DFT results

B4 Fe1 Mg1 (P6/mmm, hexagonal) by SevenNet-l3i5 (machine-learned potential) (remark: without LO-TO splitting) → highest zone-center phonon frequency 780 cm⁻¹
Mo2 Ta2 W1 (Fmmm, orthorhombic) by PET-OMAD-S (machine-learned potential) (remark: without LO-TO splitting) → highest zone-center phonon frequency 224 cm⁻¹
C2 Si1 Zr1 (R3m, rhombohedral) by DFT (PBEsol) (remark: without LO-TO splitting) → highest zone-center phonon frequency 764 cm⁻¹
Ga1 Lu1 O3 (C2/m, monoclinic) by DFT (PBEsol) (remark: without LO-TO splitting) → highest zone-center phonon frequency 713 cm⁻¹